Relaxed structures from a DFT study of interstitial B at the coincidence interface of NiAl(110) with O-terminated α-quartz SiO2(0001)

They can include metastable forms and reference structures, such as a clean host or a free molecule. Learned potentials proposed many of the starting structures, and made any amorphous part.

A slab (Al92Ni92O96Si40, net moment 1.3 μB), relaxed in r2SCAN with the first 54 atoms held:
320
Lattice="8.5906 0 0 0 20.2483 0 0 0 36.5" pbc="T T F"
Si 1.721 12.199 15.049
O 2.204 10.683 15.067
Si 1.805 7.101 15.336
Si 5.924 9.851 15.316
Si 1.688 17.089 15.341
Si 6.051 14.707 15.378
Si 6.151 19.43 15.353
Si 1.35 2.234 15.541
Si 5.831 4.633 15.468
O 5.475 0.411 16.125
O 1.165 8.38 16.137
O 6.087 8.532 16.229
O 5.422 11.062 16.289
O 6.557 13.489 16.318
O 2.344 15.921 16.283
O 1.01 3.581 16.354
O 2.326 6.003 16.386
O 5.229 15.69 16.383
O 0.728 17.831 16.438
O 6.41 18.176 16.367
O 6.87 3.853 16.504
Al 2.36 9.73 16.47
O 1.416 0.973 16.603
O 4.889 5.296 16.65
O 1.46 12.817 16.575
Al 8.49 4.444 17.481
Al 3.287 5 17.531
Al 5.874 12.322 17.498
Al 5.809 16.915 17.548
Al 3.006 16.685 17.829
Al 0.069 16.781 17.811
Al 0.117 0.612 17.944
Al 2.833 0.674 17.907
Al 5.644 0.659 17.853
Al 0.334 8.46 17.875
Al 0.188 12.48 17.932
Al 2.891 12.56 17.924
Ni 1.487 14.754 17.912
Al 5.774 8.43 17.958
Ni 4.417 14.513 18.017
Ni 7.367 14.653 18.017
Al 5.869 4.613 18.116
Ni 4.17 10.477 18.078
Ni 1.561 18.764 18.133
Ni 7.201 18.951 18.122
Ni 7.101 2.482 18.219
Ni 1.925 3.15 18.195
Ni 1.363 6.28 18.234
Ni 4.206 18.799 18.171
Ni 4.3 2.659 18.31
Ni 7.466 6.517 18.319
Ni 7.521 10.481 18.267
Ni 2.962 8.428 18.371
Ni 1.549 10.507 18.466
O 3.619 18.617 6.503
O 4.514 12.816 6.594
O 8.095 16.004 6.606
O 0.291 10.148 6.721
O 0.009 0.393 6.843
O 4.613 2.853 6.846
O 8.558 5.291 6.85
O 4.348 7.269 6.87
O 5.252 11.876 7.678
O 0.923 4.362 7.766
O 5.015 16.924 7.787
O 0.911 19.724 7.816
O 5.273 1.829 7.907
O 0.966 9.303 7.919
Si 7.527 16.323 8.05
Si 3.85 18.121 8.016
O 5.218 6.63 8.069
Si 4.05 12.868 8.143
Si 8.336 10.337 8.233
O 6.293 17.475 8.17
Si 8.288 0.369 8.429
Si 4.067 2.819 8.366
Si 8.297 5.2 8.441
Si 3.971 7.627 8.402
O 2.629 12.286 8.58
O 6.917 9.771 8.678
O 6.962 14.954 8.742
O 2.582 17.401 8.7
O 2.622 2.278 8.758
O 7.057 4.423 9.072
O 2.67 7.04 9.106
O 4.366 9.041 9.065
O 0.116 11.643 9.105
O 4.424 14.099 9.107
O 8.554 17.044 9.089
O 4.404 19.227 9.07
O 7.016 19.92 9.058
O 0.129 1.6 9.385
O 4.448 3.979 9.424
O 0.093 6.423 9.422
Si 5.735 9.573 9.749
Si 1.529 12.128 9.748
Si 5.807 14.618 9.795
Si 1.383 17.335 9.763
Si 5.695 19.638 9.929
Si 1.565 2.075 9.953
Si 5.846 4.386 10.131
Si 1.427 6.998 10.13
O 5.404 10.953 10.512
O 1.348 13.52 10.523
O 1.288 18.727 10.609
O 5.352 0.792 10.682
O 1.102 8.477 10.688
O 5.47 15.913 10.69
O 1.328 3.462 10.762
O 5.669 5.838 10.816
O 6.233 8.461 10.814
O 2.006 10.988 10.792
O 6.307 13.432 10.78
O 1.712 16.151 10.817
O 2.147 0.96 10.964
O 6.001 18.515 11.058
O 6.157 3.274 11.268
O 1.823 6 11.357
Si 1.655 9.667 11.636
Si 5.829 12.111 11.556
Si 1.589 14.737 11.551
Si 6.063 7.129 11.69
Si 5.788 17.074 11.746
Si 1.777 19.814 11.689
Si 5.725 1.824 11.849
Si 1.515 4.524 11.953
O 3.014 9.156 12.33
O 2.978 14.536 12.371
O 7.461 6.893 12.469
O 7.065 11.631 12.46
O 4.532 12.421 12.476
O 0.285 14.745 12.535
O 3.07 19.315 12.512
O 7.151 16.766 12.577
O 4.382 2.006 12.743
O 0.518 10.002 12.729
O 4.487 17.106 12.73
O 0.58 20.115 12.73
O 6.929 1.28 12.767
O 0.125 4.592 12.815
O 4.872 7.338 12.764
O 2.749 4.112 12.925
Si 3.886 13.626 13.338
Si 3.948 8.472 13.431
Si 8.174 15.881 13.443
Si 8.122 11.023 13.493
Si 3.876 18.369 13.533
Si 8.121 0.66 13.641
Si 8.047 5.869 13.561
Si 3.683 3.058 13.719
O 0.822 16.733 14.042
O 4.851 9.607 14.132
O 5.101 14.361 14.114
O 5.176 19.107 14.118
O 0.359 12.251 14.18
O 0.23 1.899 14.435
O 0.664 6.548 14.374
O 4.873 3.827 14.5
O 2.901 13.115 14.499
O 6.825 5.526 14.576
O 3.068 7.731 14.569
O 7.354 10.219 14.66
O 7.588 19.859 14.745
O 2.796 2.309 14.84
O 7.402 15.331 14.755
O 2.925 17.975 14.787
Ni 7.176 16.691 19.719
Ni 4.481 12.614 19.768
Ni 7.213 12.614 19.827
Ni 1.525 16.65 19.848
Ni 4.454 16.679 19.779
Ni 7.221 0.533 19.927
Al 0.119 14.621 19.903
Al 2.965 14.636 19.872
Al 5.851 14.645 19.901
Ni 1.517 0.437 19.987
Ni 4.359 0.493 19.993
Al 0.157 2.54 19.962
Ni 7.338 4.529 20.027
Ni 4.3 4.556 20.019
Al 5.812 6.529 20.04
Al 2.989 6.612 20.007
Ni 7.273 8.547 19.996
Al 5.837 10.588 19.98
Ni 1.553 12.592 20.019
Al 0.062 18.699 19.987
Al 5.801 18.743 19.992
Al 5.795 2.545 20.13
Ni 1.557 4.577 20.14
Ni 4.518 8.579 20.127
Al 2.919 18.689 20.058
Al 2.914 2.48 20.178
Al 0.156 6.57 20.218
Ni 1.479 8.593 20.245
Al 0.077 10.595 20.238
Al 3.061 10.557 20.168
Ni 1.546 14.635 21.886
Ni 7.24 14.643 21.923
Ni 4.417 14.657 21.896
Al 0.066 16.654 21.898
Al 2.978 16.655 21.904
Al 5.835 16.673 21.911
Al 0.078 0.474 22.002
Al 2.945 0.46 22.049
Al 5.823 0.476 22.02
Ni 7.282 2.499 22.03
Al 0.079 12.639 22.012
Al 3.02 12.633 21.993
Al 5.82 12.635 21.954
Ni 1.487 18.679 22.015
Ni 4.405 18.68 21.999
Ni 7.245 18.695 22.012
Ni 1.484 2.497 22.087
Ni 4.389 2.5 22.094
Al 0.104 4.528 22.117
Al 2.964 4.531 22.124
Al 5.829 4.521 22.073
Ni 4.408 6.539 22.052
Ni 7.232 6.524 22.096
Ni 1.588 6.558 22.138
Al 2.998 8.569 22.13
Al 5.865 8.561 22.103
Ni 1.572 10.609 22.134
Ni 4.456 10.596 22.108
Ni 7.202 10.621 22.108
Al 0.077 8.572 22.155
Al 0.104 14.641 23.947
Al 2.97 14.646 23.944
Ni 1.535 16.662 23.904
Ni 1.508 0.493 24.048
Ni 4.405 0.475 24.05
Ni 7.25 0.473 24.047
Ni 1.563 12.61 24.022
Ni 7.218 12.628 24.041
Al 5.819 14.657 23.961
Ni 4.405 16.685 23.975
Ni 7.234 16.669 23.998
Al 0.094 18.696 24.022
Al 2.946 18.7 24.006
Al 5.822 18.693 24.031
Al 0.086 2.514 24.103
Al 2.952 2.503 24.095
Al 5.841 2.492 24.099
Ni 4.416 4.504 24.134
Al 2.997 6.545 24.146
Al 5.82 6.541 24.138
Al 0.101 6.551 24.128
Ni 4.42 8.568 24.126
Ni 7.261 8.573 24.148
Al 0.095 10.603 24.095
Al 2.988 10.599 24.104
Al 5.836 10.606 24.125
Ni 4.419 12.621 24.089
Ni 1.528 4.545 24.154
Ni 7.252 4.534 24.159
Ni 1.538 8.578 24.16
Ni 7.285 14.671 25.95
Al 0.177 16.66 25.926
Al 2.95 0.481 26.048
Al 0.095 12.629 25.99
Ni 1.546 14.62 25.97
Ni 4.352 14.684 25.952
Al 2.912 16.675 25.96
Ni 4.332 18.694 26.006
Ni 7.295 18.66 26.026
Al 5.831 0.411 26.099
Al 0.102 0.482 26.055
Ni 1.532 2.506 26.105
Ni 4.4 2.479 26.113
Ni 7.255 2.496 26.117
Al 2.975 4.518 26.148
Ni 1.567 6.563 26.127
Ni 7.243 6.556 26.135
Al 2.99 8.587 26.135
Al 5.819 8.585 26.138
Ni 1.528 10.597 26.1
Ni 4.408 10.612 26.088
Ni 7.264 10.612 26.102
Al 2.997 12.62 26.109
Al 5.785 16.664 26.09
Ni 1.533 18.718 26.057
Al 0.106 4.548 26.186
Al 5.819 4.524 26.182
Ni 4.399 6.555 26.2
Al 0.103 8.551 26.181
Al 5.779 12.707 26.203
Ni 1.482 12.642 27.923
Ni 7.351 12.617 27.94
Ni 4.183 16.593 27.946
Ni 7.459 16.664 27.853
Ni 1.557 0.464 27.983
Ni 4.354 0.476 28.018
Ni 7.291 0.497 28.018
Ni 5.87 14.759 27.954
Ni 1.492 16.685 28.031
Ni 5.787 18.54 27.962
Ni 1.571 4.482 28.069
Ni 0.118 6.472 28.104
Ni 1.572 8.636 28.087
Ni 4.386 8.667 28.071
Ni 7.242 8.655 28.087
Al 0.076 14.597 28.06
Al 2.984 14.577 28.075
Al 0.068 18.771 28.1
Al 0.119 2.476 28.22
Al 2.968 2.487 28.233
Al 5.819 2.459 28.161
Ni 7.252 4.487 28.154
Ni 4.364 4.574 28.167
Al 5.904 6.65 28.224
Al 0.116 10.657 28.215
Al 2.956 10.678 28.161
Al 5.845 10.652 28.152
Al 3.025 18.686 28.163
Al 2.879 6.585 28.27
Al 5.863 16.731 29.57
Al 5.845 19.988 29.698
Al 0.102 7.997 29.79
Al 5.826 4.547 29.997
Al 8.587 16.679 29.95

A slab (Al92Ni92O96Si40, net moment 1.3 μB), relaxed in r2SCAN with the first 54 atoms held:
320
Lattice="8.5906 0 0 0 20.2483 0 0 0 36.5" pbc="T T F"
Si 1.721 12.199 15.049
O 2.204 10.683 15.067
Si 1.805 7.101 15.336
Si 5.924 9.851 15.316
Si 1.688 17.089 15.341
Si 6.051 14.707 15.378
Si 6.151 19.43 15.353
Si 1.35 2.234 15.541
Si 5.831 4.633 15.468
O 5.475 0.411 16.125
O 1.165 8.38 16.137
O 6.087 8.532 16.229
O 5.422 11.062 16.289
O 6.557 13.489 16.318
O 2.344 15.921 16.283
O 1.01 3.581 16.354
O 2.326 6.003 16.386
O 5.229 15.69 16.383
O 0.728 17.831 16.438
O 6.41 18.176 16.367
O 6.87 3.853 16.504
Al 2.36 9.73 16.47
O 1.416 0.973 16.603
O 4.889 5.296 16.65
O 1.46 12.817 16.575
Al 8.49 4.444 17.481
Al 3.287 5 17.531
Al 5.874 12.322 17.498
Al 5.809 16.915 17.548
Al 3.006 16.685 17.829
Al 0.069 16.781 17.811
Al 0.117 0.612 17.944
Al 2.833 0.674 17.907
Al 5.644 0.659 17.853
Al 0.334 8.46 17.875
Al 0.188 12.48 17.932
Al 2.891 12.56 17.924
Ni 1.487 14.754 17.912
Al 5.774 8.43 17.958
Ni 4.417 14.513 18.017
Ni 7.367 14.653 18.017
Al 5.869 4.613 18.116
Ni 4.17 10.477 18.078
Ni 1.561 18.764 18.133
Ni 7.201 18.951 18.122
Ni 7.101 2.482 18.219
Ni 1.925 3.15 18.195
Ni 1.363 6.28 18.234
Ni 4.206 18.799 18.171
Ni 4.3 2.659 18.31
Ni 7.466 6.517 18.319
Ni 7.521 10.481 18.267
Ni 2.962 8.428 18.371
Ni 1.549 10.507 18.466
O 3.616 18.619 6.504
O 4.515 12.816 6.594
O 8.091 16.007 6.603
O 0.291 10.149 6.72
O 0.011 0.392 6.844
O 4.613 2.853 6.845
O 8.555 5.294 6.849
O 4.35 7.269 6.871
O 5.252 11.876 7.678
O 0.921 4.364 7.763
O 5.014 16.925 7.786
O 0.913 19.724 7.819
O 5.272 1.829 7.907
O 0.966 9.304 7.918
Si 7.527 16.324 8.049
Si 3.849 18.122 8.016
O 5.219 6.63 8.07
Si 4.051 12.869 8.143
Si 8.336 10.337 8.232
O 6.293 17.477 8.168
Si 8.288 0.369 8.43
Si 4.067 2.819 8.365
Si 8.296 5.201 8.44
Si 3.972 7.627 8.402
O 2.629 12.287 8.579
O 6.917 9.771 8.678
O 6.963 14.955 8.742
O 2.581 17.401 8.7
O 2.621 2.28 8.757
O 7.057 4.423 9.072
O 2.669 7.04 9.105
O 4.365 9.041 9.066
O 0.116 11.644 9.105
O 4.424 14.1 9.107
O 8.553 17.045 9.089
O 4.404 19.228 9.07
O 7.016 19.92 9.058
O 0.129 1.601 9.385
O 4.448 3.979 9.424
O 0.093 6.423 9.421
Si 5.735 9.574 9.749
Si 1.529 12.128 9.747
Si 5.808 14.618 9.795
Si 1.382 17.335 9.763
Si 5.695 19.639 9.929
Si 1.565 2.075 9.953
Si 5.846 4.386 10.13
Si 1.427 6.998 10.13
O 5.404 10.953 10.512
O 1.348 13.518 10.524
O 1.287 18.726 10.61
O 5.352 0.792 10.682
O 1.102 8.477 10.688
O 5.471 15.914 10.69
O 1.328 3.461 10.762
O 5.668 5.838 10.816
O 6.234 8.461 10.814
O 2.007 10.987 10.79
O 6.308 13.432 10.779
O 1.71 16.15 10.816
O 2.147 0.959 10.963
O 6 18.515 11.057
O 6.157 3.275 11.268
O 1.823 5.999 11.356
Si 1.655 9.667 11.635
Si 5.829 12.112 11.555
Si 1.588 14.736 11.552
Si 6.063 7.13 11.69
Si 5.788 17.074 11.746
Si 1.778 19.814 11.689
Si 5.725 1.824 11.849
Si 1.516 4.524 11.953
O 3.014 9.157 12.33
O 2.977 14.538 12.372
O 7.461 6.893 12.469
O 7.064 11.632 12.461
O 4.531 12.423 12.475
O 0.285 14.745 12.535
O 3.071 19.315 12.512
O 7.151 16.767 12.577
O 4.382 2.006 12.743
O 0.517 10.004 12.728
O 4.488 17.106 12.73
O 0.581 20.117 12.73
O 6.929 1.28 12.766
O 0.125 4.592 12.814
O 4.872 7.339 12.763
O 2.749 4.113 12.925
Si 3.886 13.626 13.338
Si 3.948 8.473 13.431
Si 8.174 15.881 13.444
Si 8.121 11.024 13.493
Si 3.876 18.369 13.533
Si 8.121 0.66 13.641
Si 8.047 5.869 13.561
Si 3.683 3.058 13.719
O 0.822 16.733 14.042
O 4.851 9.607 14.132
O 5.101 14.36 14.114
O 5.176 19.108 14.118
O 0.358 12.251 14.18
O 0.23 1.9 14.435
O 0.664 6.548 14.374
O 4.873 3.827 14.5
O 2.901 13.115 14.499
O 6.825 5.526 14.576
O 3.068 7.731 14.569
O 7.354 10.218 14.66
O 7.587 19.859 14.744
O 2.796 2.309 14.84
O 7.402 15.331 14.755
O 2.925 17.975 14.786
Ni 7.175 16.688 19.711
Ni 4.481 12.614 19.764
Ni 7.214 12.615 19.828
Ni 4.453 16.679 19.78
Ni 7.221 0.535 19.929
Al 0.121 14.621 19.9
Al 2.966 14.637 19.873
Al 5.849 14.644 19.898
Ni 1.527 16.653 19.851
Ni 1.514 0.437 19.991
Ni 4.364 0.493 19.999
Al 0.158 2.54 19.963
Ni 7.341 4.53 20.021
Ni 4.299 4.555 20.018
Al 5.811 6.528 20.039
Al 2.989 6.612 20.006
Ni 7.271 8.546 20.001
Al 5.836 10.587 19.98
Ni 1.553 12.592 20.017
Al 0.058 18.699 19.986
Al 5.804 18.742 19.99
Al 5.796 2.547 20.13
Ni 1.559 4.577 20.14
Ni 4.517 8.579 20.127
Al 2.922 18.692 20.063
Al 2.913 2.478 20.18
Al 0.157 6.57 20.217
Ni 1.48 8.592 20.245
Al 0.078 10.593 20.237
Al 3.061 10.557 20.167
Al 5.818 12.631 21.95
Ni 1.543 14.64 21.886
Ni 7.242 14.632 21.912
Ni 4.419 14.662 21.896
Al 0.055 16.652 21.89
Al 2.978 16.66 21.911
Al 5.843 16.669 21.905
Al 0.066 0.474 22.01
Al 5.837 0.477 22.028
Ni 7.282 2.509 22.03
Al 0.081 12.635 22.008
Al 3.019 12.635 21.989
Ni 1.468 18.677 22.01
Ni 4.43 18.68 22.003
Ni 7.241 18.696 22.022
Al 2.947 0.456 22.05
Ni 1.481 2.485 22.094
Ni 4.395 2.493 22.093
Al 0.108 4.527 22.114
Al 2.965 4.525 22.126
Al 5.827 4.521 22.07
Ni 4.405 6.538 22.051
Ni 7.231 6.525 22.094
Ni 1.591 6.555 22.136
Al 2.997 8.568 22.133
Al 5.862 8.56 22.106
Ni 1.574 10.61 22.133
Ni 4.454 10.595 22.109
Ni 7.201 10.616 22.105
Al 0.079 8.57 22.156
Al 0.101 14.638 23.943
Al 2.965 14.651 23.935
Ni 1.49 16.667 23.9
Ni 1.487 0.484 24.045
Ni 4.432 0.465 24.039
Ni 1.562 12.616 24.022
Ni 7.222 12.614 24.028
Al 5.827 14.649 23.955
Ni 4.443 16.68 23.968
Ni 7.235 16.654 24.009
Al 0.067 18.691 24.035
Al 2.956 18.694 23.964
Ni 7.248 0.471 24.097
Al 0.083 2.513 24.109
Al 2.955 2.496 24.093
Al 5.843 2.487 24.106
Ni 4.418 4.492 24.138
Ni 7.251 4.54 24.141
Al 2.997 6.541 24.148
Al 5.816 6.54 24.135
Al 0.103 6.551 24.126
Ni 4.416 8.564 24.132
Al 0.097 10.598 24.093
Al 2.986 10.599 24.104
Al 5.833 10.604 24.125
Ni 4.418 12.625 24.084
Al 5.85 18.687 24.07
Ni 1.528 4.539 24.153
Ni 1.538 8.575 24.164
Ni 7.261 8.571 24.151
Ni 7.284 14.64 25.931
Ni 4.364 14.691 25.927
Al 2.907 16.667 25.869
Al 2.951 0.479 25.99
Al 0.099 12.629 25.985
Ni 1.529 14.623 25.972
Al 0.124 16.655 25.978
Ni 1.558 18.721 25.967
Ni 4.321 18.675 25.965
Al 0.105 0.488 26.096
Ni 1.534 2.513 26.111
Ni 4.402 2.48 26.122
Ni 7.256 2.488 26.123
Al 2.974 4.526 26.148
Ni 1.562 6.565 26.132
Ni 7.241 6.556 26.126
Al 2.989 8.59 26.14
Al 5.819 8.59 26.142
Ni 1.528 10.601 26.102
Ni 4.402 10.617 26.091
Ni 7.265 10.616 26.101
Al 2.989 12.625 26.101
Ni 7.325 18.68 26.145
Al 5.841 0.395 26.169
Al 0.102 4.548 26.174
Al 5.823 4.523 26.177
Ni 4.402 6.562 26.203
Al 0.1 8.554 26.187
Al 5.775 12.697 26.193
Al 5.863 16.676 26.177
Ni 4.133 16.57 27.84
Ni 7.365 12.644 27.924
Ni 1.46 12.68 27.929
Ni 5.905 14.742 27.917
Ni 1.59 16.618 27.874
Ni 1.622 0.52 27.971
Ni 4.241 0.557 27.975
Ni 5.652 18.612 28.031
Ni 1.547 4.506 28.069
Ni 7.262 4.473 28.141
Ni 0.101 6.487 28.103
Ni 1.571 8.654 28.09
Ni 4.389 8.683 28.075
Ni 7.234 8.676 28.093
Al 3.012 14.536 28.063
Al 0.025 14.687 28.111
Ni 7.538 16.851 28.097
Al 0.401 18.726 28.072
Al 3.088 18.689 28.134
Ni 7.375 0.325 28.156
Al 5.843 2.437 28.158
Al 0.108 2.459 28.218
Al 2.973 2.568 28.246
Ni 4.373 4.619 28.156
Al 5.919 6.654 28.23
Al 0.114 10.675 28.22
Al 2.95 10.703 28.162
Al 5.846 10.676 28.151
Al 2.874 6.603 28.271
Al 5.683 16.486 29.476
Al 5.546 0.162 29.764
Al 0.099 8.013 29.788
Al 7.242 18.555 29.892
Al 5.829 4.499 29.986
